Q: What does ωB97X-D3(BJ) give for the post-reaction complex of the ligand exchange WBr5 + AlCl3 → WBr4Cl + AlBrCl2 in the gas phase (doublet)?
A: The Al-Br distance (bond that the reaction forms) is 2.38 Å and the Al-Br Mayer bond order (bond that the reaction forms) is 0.75.